Computed values

gaseous Hf(NMe2)3, name: tris(dimethylamido)hafnium | ωB97M-V//ωB97X-D3(BJ) | ΔE_relax (cation, neutral geometry → cation geometry): -0.22 eV
gaseous AlH3(SMe2), name: (dimethyl sulfide)trihydridoaluminium | ωB97M-V//ωB97X-D3(BJ) | ΔE_relax (cation, neutral geometry → cation geometry): -1.09 eV